DFT results

With DFT-r2SCAN, we obtain for Li2Ti2CoRhSi2 (P-4m2) a nearest-neighbour bond length d(Li–Ti) of 2.48 Å, a nearest-neighbour bond length d(Ti–Co) of 2.48 Å, a nearest-neighbour bond length d(Li–Si) of 2.50 Å and a nearest-neighbour bond length d(Rh–Si) of 2.55 Å.
Calculations on Zn3Al4 (P6/mmm) with DFT-r2SCAN yield a first-neighbor distance r(Zn–Zn) of 2.47 Å and a first-neighbor distance r(Al–Al) of 2.52 Å.
Calculations on TlCrPuO6 (P-31c) with DFT-r2SCAN yield a nearest-neighbour bond length d(Cr–O) of 1.95 Å, a nearest-neighbour bond length d(Pu–O) of 2.08 Å and a nearest-neighbour bond length d(Tl–O) of 2.28 Å.
Calculations on Cs2Np2(PO4)F7 (P2_1/c) with DFT-r2SCAN yield a nearest-neighbour bond length d(P–O) of 1.54 Å, a nearest-neighbour bond length d(Np–F) of 2.15 Å and a nearest-neighbour bond length d(Cs–F) of 2.84 Å.
With r2SCAN+rVV10, we obtain for LaPdScTe3 (P2_1/m) a nearest-neighbour bond length d(Pd–Te) of 2.68 Å, a nearest-neighbour bond length d(Sc–Te) of 2.82 Å and a nearest-neighbour bond length d(La–Te) of 3.19 Å.
With DFT-r2SCAN, we obtain for Sr2DyNbO6 (P2_1/c) a nearest-neighbour bond length d(Nb–O) of 2.00 Å, a nearest-neighbour bond length d(Dy–O) of 2.24 Å and a nearest-neighbour bond length d(Sr–O) of 2.51 Å.
With r2SCAN+rVV10, we obtain for TbYH2I4 (P-6m2) a nearest-neighbour bond length d(Tb–H) of 2.30 Å, a nearest-neighbour bond length d(Y–H) of 2.30 Å, a nearest-neighbour bond length d(Tb–I) of 3.12 Å and a nearest-neighbour bond length d(Y–I) of 3.12 Å.
Calculations on Ag3(O2)F2 (C2/m) with DFT-r2SCAN yield a first-neighbor distance r(O–O) of 1.36 Å, a nearest-neighbour bond length d(Ag–O) of 2.32 Å and a nearest-neighbour bond length d(Ag–F) of 2.44 Å.
Calculations on La6Mg23P (Fm-3m) with DFT-r2SCAN yield a nearest-neighbour bond length d(La–P) of 2.96 Å and a first-neighbor distance r(Mg–Mg) of 2.99 Å.
Calculations on Tl2ScGaI6 (R3) with r2SCAN+rVV10 yield a nearest-neighbour bond length d(Sc–I) of 2.88 Å, a nearest-neighbour bond length d(Ga–I) of 3.14 Å and a nearest-neighbour bond length d(Tl–I) of 3.47 Å.
Calculations on C6H10O6 (C2) with r2SCAN+rVV10 yield a nearest-neighbour bond length d(H–O) of 1.01 Å, a nearest-neighbour bond length d(C–H) of 1.09 Å and a nearest-neighbour bond length d(C–O) of 1.23 Å.
Calculations on Nd3AgSiSe7 (P6_3) with r2SCAN+rVV10 yield a nearest-neighbour bond length d(Si–Se) of 2.25 Å, a nearest-neighbour bond length d(Ag–Se) of 2.54 Å and a nearest-neighbour bond length d(Nd–Se) of 2.98 Å.